DFT results

formula & space group & theory & height of the branch point above the valence-band top [eV] \\
\hline
Pb$_2$O$_3$ (lead oxide) & P2$_1$/c & an estimate of the branch point (r²SCAN) & 1.36 \\
In$_2$AlP$_3$ (indium aluminum phosphide) & Imm2 & an estimate of the branch point (r²SCAN+rVV10) & 0.61 \\
ordered BeGeSb$_{0.5}$P$_{1.5}$ & C2 & an estimate of the branch point (r²SCAN) & -0.13 \\
Te$_2$O$_5$ & P2$_1$ & an estimate of the branch point (r²SCAN) & 2.21 \\
ordered Mg$_{0.2}$Zn$_{0.8}$Se & P3m1 & an estimate of the branch point (r²SCAN) & 1.31 \\
AlGeTe$_3$ & P$\bar{3}$1m & an estimate of the branch point (r²SCAN+rVV10) & 0.57 \\
CaGa$_2$Sb$_2$O$_7$ & R32 & an estimate of the branch point (r²SCAN) & 1.97 \\
RaGeS$_3$ & P2$_1$/c & an estimate of the branch point (r²SCAN+rVV10) & 1.59 \\
ordered ZnSe$_{0.25}$S$_{0.75}$ & R3m & an estimate of the branch point (r²SCAN) & 1.17 \\
GaAlP2 & P-4m2 & an estimate of the branch point (r²SCAN+rVV10) & 0.70 \\
In$_2$AlN$_3$ (indium aluminum nitride) & Cmc2$_1$ & an estimate of the branch point (r²SCAN+rVV10) & 1.84 \\